Computed values

r2SCAN gives amorphous HfSiO₄ with one added Ti atom (charge state q = +4, electron chemical potential at midgap, average over the cells' most stable sites) (remark: not checked against measurements; a learned potential made the glass) a solution energy referenced to bulk Ti of -1.32 eV and an E_sol vs. isolated Ti atom of -5.97 eV. PBEsol on rescaled r2SCAN geometries gives the Fᵢ defect in orthorhombic MoN (space group Pnma, No. 62) (stablest site, F surrounded by 3 Mo and 4 N atoms, host N shifted off lattice sites, F extracted from HF with H₂ evolved) (remark: not checked against measurements; the defect's cell may have distorted, which slightly raises its energy) a solution energy E_sol excluding zero-point energy of 5.10 eV and a dissolution energy with r2SCAN zero-point correction of 5.07 eV. PBEsol on r2SCAN geometries gives an isolated Mo atom dissolved in bond-switching-generated amorphous SiO₂ of standard density (charge state q = +3, electron chemical potential at midgap, average over the cells' most stable sites) (remark: not checked against measurements; the glass is a bond-switching model) a solution energy referenced to bulk Mo of 8.88 eV and an E_sol vs. isolated Mo atom of 1.76 eV. RPBE on r2SCAN geometries predicts that the K_Si defect in tetragonal Si₂W (space group I4/mmm, No. 139) (remark: not checked against measurements; may not be converged with the cell's size) has a K impurity formation energy, referenced to bulk K and bulk Si of 7.11 eV. PBEsol on r2SCAN geometries predicts that the Fe_Rh defect in orthorhombic RhSi (space group Pnma, No. 62) (chemical potentials bounded by the elemental phases or spontaneous vacancy formation, competing compounds not considered) (remark: not checked against measurements) has a defect formation energy of dissolved Fe, Rh-rich chemical potentials, bulk Fe reference of 1.17 eV and a defect formation energy of dissolved Fe, Si-rich chemical potentials, bulk Fe reference of -0.60 eV. PBEsol on r2SCAN geometries gives the Ptᵢ defect in orthorhombic Si₂Zr (space group Cmcm, No. 63) (remark: not checked against measurements) a solution energy of Pt relative to bulk Pt of -0.45 eV. PBEsol on r2SCAN geometries gives an interstitial Ge atom in phosphosilicate glass with P/Si ratio 1/8 (charge state q = +1, electron chemical potential at midgap, average over the cells' most stable sites) (remark: not checked against measurements; the glass is a bond-switching model; the glass settled further in some cells) a solution energy referenced to bulk Ge of 2.53 eV and an E_sol vs. isolated Ge atom of -1.62 eV. r2SCAN+rVV10 on r2SCAN geometries predicts that a single Mo interstitial in amorphous sp² BN (charge state q = +1, electron chemical potential at midgap, average over the cells' most stable sites) (remark: not checked against measurements; the glass is a bond-switching model; the glass settled further in some cells) has a solution energy referenced to bulk Mo of 2.54 eV and an E_sol vs. isolated Mo atom of -3.44 eV.